Simulation summary

AM05 gives ordered ZnSe₀.₅Te₀.₅ (P3m1, #156) a mean atomic volume of 25.3 A^3/atom.

revPBE predicts that a two-dimensional (2D) nanosheet of ordered W₀.₅Mo₀.₅S₂ has an IP of 5.72 eV.